Simulation summary

| formula | space group | lab value | method | computed band gap [eV] |
|---|---|---|---|---|
| PdCu4 | I4/m | - | DFT-LDA | 0.00 |
| NbRu3 | P63/mmc | NbRu3 (phase not stated): band gap = 0 eV (a metal, no gap) | r2SCAN meta-GGA | 0.00 |
| CuInSnTe$_{3}$Se | P1 | - | revM06 | 2.61 |
| Zr$_{3}$Au | P4/mmm | Zr3Au (Pm-3n): band gap = 0 eV (a metal, no gap) | GGA-PBEsol | 0.00 |